At the r2SCAN on HSE06 geometries level, the Ge_Si–N_O complex in alpha-quartz SiO₂ (charge 0, spin 1/2, about C1 symmetry, nucleus: O with 1 Si at 1.62 Å and 1 Ge at 1.73 Å, 2.85 Å from the atom with the most spin) (remark: in a test radical the isotropic part was over 25% off the all-electron value) shows an isotropic ¹⁷O hyperfine coupling a of -1.42 MHz and an axial ¹⁷O hyperfine coupling b (A∥ = a + 2b) of -2.88 MHz.